Calculated properties

When Ruddlesden-Popper Sr5Ti4O13 with 1 Ca for Sr in 2 formula units (stress-free, space group P1, the ideal Ruddlesden-Popper cell's axes a ≤ b) is calculated with PBEsol (remark: the same calculation in r2SCAN+rVV10 missed its lab check; the cell is polar, so this may be a frozen ferroelectric's response), the soft-mode frequency along a is 35 cm-1, the soft-mode frequency along b is 47 cm-1, the soft-mode frequency along c is 157 cm-1, the soft-mode share of the ionic permittivity along a is 0.86, the soft-mode share of the ionic permittivity along b is 0.25 and the soft-mode share of the ionic permittivity along c is 0.10.

When perovskite SrHfO3 with K substituting for 2 Sr and 1 missing O per 8 formula units (unstressed, most stable arrangement identified, Pm space group, pseudo-cubic notation with a ≤ b ≤ c) is calculated with r2SCAN+rVV10 (remark: this method missed its lab check), the soft-mode frequency along a is 229 cm-1, the soft-mode frequency along b is 229 cm-1, the soft-mode frequency along c is 135 cm-1, the soft-mode share of the ionic permittivity along a is 0.11, the soft-mode share of the ionic permittivity along b is 0.16 and the soft-mode share of the ionic permittivity along c is 0.13.